Simulation summary

We ran r2SCAN+rVV10 on a sheet of LiAlI4 and found that its ionization potential is 6.3 eV. When a freestanding sheet of TiSnS<sub>4</sub> (isotropic in-plane strain of +2.4%) is calculated with WC, the ionization potential is 6.5 eV. When a freestanding sheet of SnGeSeTe (in-plane uniaxial ε = -1.6%, ⊥ shortest lattice translation) is calculated with PBE+D3(BJ) (remark: doubtful), the ionization potential is 4.3 eV. We ran vdW-DF-C09 on a freestanding sheet of In<sub>2</sub>SbCl (remark: doubtful) and found that its ionization potential is 4.6 eV. We ran HSE06@PBE on a freestanding sheet of Sn<sub>3</sub>GeSe<sub>4</sub> (remark: doubtful) and found that its ionization potential is 4.9 eV. We ran revPBE+D3(BJ) on a sheet of CaH2O2 (+3% biaxial strain in its plane) and found that its ionization potential is 4.9 eV. When a freestanding sheet of WTe<sub>2</sub> is calculated with optB88-vdW, the ionization potential is 4.2 eV. We ran PBE on a freestanding sheet of Hf<sub>4</sub>P<sub>2</sub>TeSe<sub>3</sub>Cl<sub>2</sub> (remark: doubtful) and found that its ionization potential is 5.0 eV. We ran r2SCAN on a freestanding sheet of MnSb<sub>2</sub>F<sub>12</sub> (in-plane uniaxial ε = +1.5%, ⊥ shortest lattice translation) and found that its ionization potential is 8.6 eV. When a sheet of MnBi2S2Te2 is calculated with PW91 (remark: doubtful), the ionization potential is 4.5 eV. When a sheet of InS (+2.4% uniaxial strain along a shortest lattice vector, other dimensions held) is calculated with r2SCAN, the ionization potential is 6.6 eV. We ran LDA on a freestanding sheet of Ga<sub>2</sub>BiSbSe<sub>3</sub>Te<sub>3</sub> (remark: doubtful) and found that its ionization potential is 5.5 eV. We ran PBE+D3(BJ) on a freestanding sheet of As<sub>2</sub>S<sub>3</sub> and found that its ionization potential is 5.6 eV. We ran PBEsol+D3 on a freestanding sheet of Sb<sub>2</sub>S<sub>3</sub> and found that its ionization potential is 5.9 eV. When a freestanding sheet of GeSe (isotropic in-plane strain of +1.6%) is calculated with HSE06@PBE, the ionization potential is 4.7 eV. When a freestanding sheet of AuCl is calculated with HSE06, the ionization potential is 6.5 eV. When a freestanding sheet of AsSbSeTe<sub>2</sub> is calculated with PW91 (remark: doubtful), the ionization potential is 5.7 eV. We ran PBE on a sheet of SnZnTe2 (remark: doubtful) and found that its ionization potential is 5.7 eV. When a freestanding sheet of Zn<sub>2</sub>SnBr<sub>6</sub> is calculated with PBE, the ionization potential is 6.3 eV. We ran MS2 on a freestanding sheet of WMoO<sub>6</sub> (remark: doubtful) and found that its ionization potential is 8.1 eV. We ran r2SCAN on a freestanding sheet of HfSeTe (isotropic in-plane strain of +2.4%) (remark: doubtful) and found that its ionization potential is 5.3 eV. We ran r2SCAN on a freestanding sheet of BiSbSe<sub>3</sub> and found that its ionization potential is 5.8 eV. When a freestanding sheet of SnSe (in the GeSe lattice) is calculated with HSE03, the ionization potential is 4.3 eV. We ran HSE06 on a freestanding sheet of Ti<sub>2</sub>S<sub>3</sub>Se and found that its ionization potential is 6.7 eV. We ran PBE on a sheet of Al5Ga3Te4Se4 (-1.6% biaxial strain in its plane) (remark: doubtful) and found that its ionization potential is 4.8 eV. When a freestanding sheet of Sn<sub>2</sub>SbPCl<sub>2</sub> is calculated with PBEsol+D3(BJ) (remark: doubtful), the ionization potential is 5.2 eV. We ran r2SCAN+D3(BJ) on an atomically thin sheet of Al4TeSeS2 (remark: doubtful) and found that its ionization potential is 5.6 eV. We ran PW91 on a freestanding sheet of ReNbS<sub>2</sub>Te<sub>2</sub> (remark: doubtful) and found that its ionization potential is 4.4 eV. We ran HSEsol on a freestanding sheet of BN (uniaxial Δa/a<sub>0</sub> = -1.2%, with a the shortest lattice vector) and found that its ionization potential is 6.7 eV. When a sheet of Al2SeS is calculated with r2SCAN, the ionization potential is 6.2 eV. When a freestanding sheet of HfO<sub>2</sub> is calculated with PBEsol, the ionization potential is 8.0 eV. When a freestanding sheet of Sb<sub>2</sub>Te<sub>3</sub> is calculated with r2SCAN+D3(BJ), the ionization potential is 5.0 eV.